Compound & Space group & Case & Theory & Remark & Result \\
\hline
rhombohedral ZrTiN$_{2}$ & R$\bar{3}$m & - & PBE & - & density of states within about 0.2 eV of the Fermi level 0.389 states/eV per atom; mean Fermi velocity 6.765 10⁵ m/s \\
rhombohedral LiOsO$_{3}$ (lithium osmate) & R$\bar{3}$c & (10$\bar{1}$0) plane strained biaxially by +3% & r2SCAN & - & density of states within about 0.2 eV of the Fermi level 0.582 states/eV per atom \\
trigonal TaHf$_{3}$C$_{3}$Sn & P3m1 & at 6 GPa & PBEsol & - & density of states within about 0.2 eV of the Fermi level 0.456 states/eV per atom \\
orthorhombic Si$_{4}$CGe$_{3}$ & Amm2 & uniaxial strain ∥ [010]: +1.6%, transverse dimensions constant & PBEsol & doubtful & density of states within about 0.2 eV of the Fermi level 0.133 states/eV per atom \\